Computed values

[PBEsol+DMFT at 600 K with a fixed double counting] 1T-chromium diselenide, double counting: fixed, kelvin: 600: smaller of the magnetic-ion shares of the valence and conduction band edge states in DMFT, taken as 0 when no gap exists or a wide band sets it = 0.00 %
[HSE06 hybrid DFT] MgB2O3F2 [No. 4]: theoretical minimum direct band gap = 9.24 eV
[r2SCAN+rVV10] PtSi2P4 [No. 14]: volume per atom = 17.3 Å3/atom
[HSE06 hybrid DFT] BiOI (bismuth oxide iodide) [No. 156]: theoretical minimum direct band gap = 2.74 eV, theoretical SOC-corrected band gap = 1.05 eV; vs experiment: BiOI (P4/nmm): smallest direct gap = 1.94 eV (298 K, optical absorption), band gap = 1.76 eV